DFT results

PBEsol on r2SCAN geometries predicts that potassium diffusing by the vacancy mechanism in PtAl2 (Fm-3m) (on Al's site, paired with a vacancy of Al) (remark: not checked against measurements; the host rearranges differently round the pair and the lone vacancy) has an impurity–vacancy binding energy (positive if attractive) of 1.61 eV.

RPBE on r2SCAN geometries predicts that calcium diffusing by the vacancy mechanism in Al3Sc (Pm-3m) (on Al's site, paired with a vacancy of Al) (remark: not checked against measurements) has an impurity–vacancy binding energy (positive if attractive) of 0.46 eV.

PBEsol on r2SCAN geometries predicts that gallium diffusing by the vacancy mechanism in Mo2C (Pbcn) (on Mo's site, paired with a vacancy of Mo, axes a < c < b) (remark: not checked against measurements) has an impurity–vacancy binding energy (positive if attractive) of 0.41 eV.

r²SCAN gives Y migration by the vacancy mechanism in RuSi (Pm-3m) (on Ru's site, paired with a vacancy of Ru) (remark: not checked against measurements; may not be converged with the cell's size; the host rearranges differently round the pair and the lone vacancy) an impurity–vacancy binding energy (positive if attractive) of 0.75 eV.

optB86b-vdW on r2SCAN geometries gives magnesium diffusing by the vacancy mechanism in Ti5Si3 (P6_3/mcm) (on Ti's site, paired with a vacancy of Ti) (remark: not checked against measurements; a structure wasn't relaxed in its final electronic state) an impurity–vacancy binding energy (positive if attractive) of 0.19 eV.

r²SCAN gives gold diffusing by the vacancy mechanism in IrSi (Pnma) (on Ir's site, paired with a vacancy of Ir, axes b < a < c) (remark: not checked against measurements) an impurity–vacancy binding energy (positive if attractive) of 0.06 eV.

RPBE on r2SCAN geometries predicts that Rh migration by the vacancy mechanism in TaSi2 (P6222) (on Si's site, paired with a vacancy of Si) (remark: not checked against measurements) has an impurity–vacancy binding energy (positive if attractive) of 0.24 eV.

PBEsol on r2SCAN geometries gives vanadium diffusing by the vacancy mechanism in MoSi2 (I4/mmm) (on Mo's site, paired with a vacancy of Mo) (remark: not checked against measurements; may not be converged with the cell's size) an impurity–vacancy binding energy (positive if attractive) of 0.01 eV.

RPBE on r2SCAN geometries gives beryllium diffusing by the vacancy mechanism in Ni2Si (Pnma) (on Ni's site, paired with a vacancy of Ni, axes b < a < c) (remark: not checked against measurements) an impurity–vacancy binding energy (positive if attractive) of 0.13 eV.

PBEsol on r2SCAN geometries gives scandium diffusing by the vacancy mechanism in WSi2 (I4/mmm) (on W's site, paired with a vacancy of W) (remark: not checked against measurements; may not be converged with the cell's size) an impurity–vacancy binding energy (positive if attractive) of 0.12 eV.

RPBE on r2SCAN geometries gives rhodium diffusing by the vacancy mechanism in ZrB2 (P6/mmm) (on Zr's site, paired with a vacancy of Zr) (remark: not checked against measurements; may not be converged with the cell's size) an impurity–vacancy binding energy (positive if attractive) of 0.41 eV.

RPBE on r2SCAN geometries predicts that antimony diffusing by the vacancy mechanism in TiC (Fm-3m) (on Ti's site, paired with a vacancy of Ti) (remark: not checked against measurements) has an impurity–vacancy binding energy (positive if attractive) of 1.57 eV.